Simulation summary

Cd2GeO4 (space group C2/m) was studied in HSE06, where its formation energy from the elements equals -1.24 eV/atom.
Sr2AgCd intermetallic (space group Amm2) was studied in TPSS (remark: doubtful: it includes the strain energy of another functional's geometry), where its formation energy from the elements equals -0.25 eV/atom.